Simulation summary

[SevenNet-l3i5 (machine-learned potential)] Ba₂TcSe₄ (I4/mmm, tetragonal) (remark: doubtful: it relaxed to a cell whose proportions differ from the given one's by over 8%): lowest Γ-point phonon frequency excluding acoustic modes (imaginary reported as negative) = -70.30 cm-1
[r2SCAN] Ti₂CrRuN₄ (P3m1, trigonal), constrained to the Mo₂CrRuN₄ lattice: mean density of states in a window of roughly ±0.2 eV centred on E_F = 0.652 states/eV per atom